{"formula": "F₆PdTl₂", "sg": "P-3m1, trigonal", "xc": "PET-MAD-S 1.6 (machine-learned potential)", "remark": "without LO-TO splitting", "top zone-centre optical mode [1/cm]": 545}